Computed values

Ti4NiPt3Ge4 in P-43m, No. 215 by GGA-PBEsol → polycrystalline longitudinal sound velocity 5.247 km s⁻¹, transverse elastic wave velocity in the polycrystal 2.731 km s⁻¹, Debye temperature (elastic) 356.4 K
Co3Tl2O8 in C2/m, No. 12 by r²SCAN → polycrystalline longitudinal sound velocity 5.535 km s⁻¹, transverse elastic wave velocity in the polycrystal 2.689 km s⁻¹, Debye temperature (elastic) 404.8 K
Sc3RuGa2Al2Zn in Amm2, No. 38 by HSE → polycrystalline longitudinal sound velocity 5.729 km s⁻¹, transverse elastic wave velocity in the polycrystal 3.180 km s⁻¹, Debye temperature (elastic) 405.2 K
MnAu2Ag in I-4m2, No. 119 by GGA-PBEsol → polycrystalline longitudinal sound velocity 3.724 km s⁻¹, transverse elastic wave velocity in the polycrystal 1.662 km s⁻¹, Debye temperature (elastic) 220.6 K
spinel CdIn2O4 in Fd-3m by GGA-PBEsol → polycrystalline longitudinal sound velocity 5.388 km s⁻¹, transverse elastic wave velocity in the polycrystal 2.557 km s⁻¹, Debye temperature (elastic) 356.5 K
La2YScO6 in R3, No. 146 by GGA-PBEsol → polycrystalline longitudinal sound velocity 5.839 km s⁻¹, transverse elastic wave velocity in the polycrystal 2.891 km s⁻¹, Debye temperature (elastic) 393.1 K
InAl2As3 in Cc, No. 9 by GGA-PBEsol → polycrystalline longitudinal sound velocity 5.036 km s⁻¹, transverse elastic wave velocity in the polycrystal 2.797 km s⁻¹, Debye temperature (elastic) 319.7 K
NbSnPb in Cc, No. 9 by GGA-PBEsol → polycrystalline longitudinal sound velocity 4.028 km s⁻¹, transverse elastic wave velocity in the polycrystal 2.178 km s⁻¹, Debye temperature (elastic) 255.3 K
SrLaAuGe in F-43m, No. 216 by PET-OMat-S (machine-learned potential) → polycrystalline longitudinal sound velocity 3.299 km s⁻¹, transverse elastic wave velocity in the polycrystal 1.792 km s⁻¹, Debye temperature (elastic) 196.8 K
KRhSeS in C2/m by GGA-PBEsol → polycrystalline longitudinal sound velocity 4.653 km s⁻¹, transverse elastic wave velocity in the polycrystal 2.578 km s⁻¹, Debye temperature (elastic) 309.6 K
In2GaAl2As5 in Imm2, No. 44 by GGA-PBEsol → polycrystalline longitudinal sound velocity 4.745 km s⁻¹, transverse elastic wave velocity in the polycrystal 2.638 km s⁻¹, Debye temperature (elastic) 300.0 K
YScIrZn in F-43m, No. 216 by PET-OMAD-S (machine-learned potential) → polycrystalline longitudinal sound velocity 4.246 km s⁻¹, transverse elastic wave velocity in the polycrystal 1.998 km s⁻¹, Debye temperature (elastic) 252.7 K
InAl2GaAs2Sb2 in Cm, No. 8 by N12 → polycrystalline longitudinal sound velocity 4.480 km s⁻¹, transverse elastic wave velocity in the polycrystal 2.537 km s⁻¹, Debye temperature (elastic) 281.0 K
TiNb3Al6Pt6 in Pmm2, No. 25 by GGA-PBEsol → polycrystalline longitudinal sound velocity 5.104 km s⁻¹, transverse elastic wave velocity in the polycrystal 2.700 km s⁻¹, Debye temperature (elastic) 361.5 K
antiperovskite Sr3NSb in Pm-3m by GGA-PBEsol → polycrystalline longitudinal sound velocity 4.655 km s⁻¹, transverse elastic wave velocity in the polycrystal 2.912 km s⁻¹, Debye temperature (elastic) 317.6 K
NiPdIr4Si4 in C2/m, No. 12 by GGA-PBEsol → polycrystalline longitudinal sound velocity 4.891 km s⁻¹, transverse elastic wave velocity in the polycrystal 2.064 km s⁻¹, Debye temperature (elastic) 289.7 K
MnPd4Zn3 in Pmmm, No. 47 by HSE → polycrystalline longitudinal sound velocity 4.758 km s⁻¹, transverse elastic wave velocity in the polycrystal 2.495 km s⁻¹, Debye temperature (elastic) 340.7 K
CrMoRu6 in P-6m2, No. 187 by GGA-PBEsol → polycrystalline longitudinal sound velocity 6.931 km s⁻¹, transverse elastic wave velocity in the polycrystal 3.898 km s⁻¹, Debye temperature (elastic) 544.4 K
Cs4Na2Li2TeSe3 in Fmm2, No. 42 by GGA-PBEsol → polycrystalline longitudinal sound velocity 2.782 km s⁻¹, transverse elastic wave velocity in the polycrystal 1.515 km s⁻¹, Debye temperature (elastic) 158.1 K
TiMn2Pt3 in Cmmm, No. 65 by GGA-PBEsol (remark: not the ground state) → polycrystalline longitudinal sound velocity 4.575 km s⁻¹, transverse elastic wave velocity in the polycrystal 2.455 km s⁻¹, Debye temperature (elastic) 336.1 K
Y2CuGa in Fm-3m, No. 225 by SevenNet-0 (machine-learned potential) → polycrystalline longitudinal sound velocity 3.976 km s⁻¹, transverse elastic wave velocity in the polycrystal 1.875 km s⁻¹, Debye temperature (elastic) 223.6 K
Al3BAsP3 in Cm, No. 8 by GFN1-xTB (tight binding) → polycrystalline longitudinal sound velocity 7.034 km s⁻¹, transverse elastic wave velocity in the polycrystal 3.907 km s⁻¹, Debye temperature (elastic) 485.3 K
Ti6In2N in Fm-3m, No. 225 by PET-OMat-S (machine-learned potential) → polycrystalline longitudinal sound velocity 5.503 km s⁻¹, transverse elastic wave velocity in the polycrystal 2.703 km s⁻¹, Debye temperature (elastic) 356.4 K
KMgAgSe2 in P2/c by GGA-PBEsol (remark: doubtful) → polycrystalline longitudinal sound velocity 2.492 km s⁻¹, transverse elastic wave velocity in the polycrystal 1.105 km s⁻¹, Debye temperature (elastic) 124.1 K